Simulation summary

r2SCAN run on ordered Ba₀.₅Sr₀.₂₅Ca₀.₂₅ in P4mm, Ba_Ca⁰, 32 atoms/cell finished: mean outward shift of the defect site's first shell of neighbours = 0.050 Å, largest shift of a host atom = 0.091 Å
r2SCAN run on ordered ScTiNi₄Al₀.₅Ga₁.₅ in Cm finished: density = 6.771 g/cm³, mean distance to the nearest neighbour = 2.455 Å, lattice constant a = 17.14 Å, lattice constant b = 4.013 Å, lattice constant c = 6.954 Å, β of the conventional cell = 113.9 °
WC run on Y4Zn3Sn in R-3m, (10-10) surface, 7.3 Å film finished: work function = 2.64 eV
WC run on LaScAs₂Te₂ in Pmn2₁ (remark: doubtful: it includes the strain energy of another functional's geometry) finished: energy of mixing from ScAsTe and LaAsTe in the Pnma structure = 19.34 meV/atom
PBEsol+DMFT run on YNi₂In in P6₃/mmc finished: largest lasting moment of a d shell in the paramagnet = 0.059 μB, largest instantaneous moment of a d shell = 0.982 μB
PBEsol run on Ru3Pt2Ag in Cm, (010) surface, 4.1 Å film finished: work function = 4.73 eV
r2SCAN run on (101) ScGe surface in I4₁/amd, film thickness 7.6 Å finished: mean distance to the nearest neighbour = 2.663 Å, distance between the film's outermost nuclei = 6.427 Å, shortest distance between two atoms = 2.534 Å
PBEsol run on PtCoCu₂Al₄ in I4/mmm finished: volume = 12.9 Å³/atom